Computed values

1. KAlICl3 [Pna21]: DFT-r2SCAN density 2.41 g/cm3, E_coh per atom 3.39 eV per atom
2. Cs2NiF5 [P4/mmm]: DFT-r2SCAN maximum local moment m_max 0.81 μB, magnetisation μ0M 0.00 T, E(lowest non-FM order) − E(FM) -101 meV per magnetic atom
3. CsAuF3 [I4/mcm]: r2SCAN+rVV10 density 6.73 g/cm3, energy above the convex hull of competing phases 66 meV per atom, E_coh per atom 3.37 eV per atom
4. SrCdSn [P-62m]: DFT-r2SCAN density 6.04 g/cm3, E_coh per atom 2.64 eV per atom, DOS at the Fermi level 0.129 per eV per atom
5. LaHSe [P-6m2]: DFT-HSE06 calculated direct band gap 3.22 eV
6. BaTa2O6 [P4/mmm]: DFT-r2SCAN atomic volume 14.2 Å³/atom
7. LiBaPO4 [P63]: DFT-HSE06 calculated direct band gap 6.63 eV
8. NaMnTiBr6 [P312]: r2SCAN+U+rVV10 formation energy from the elements -1.44 eV per atom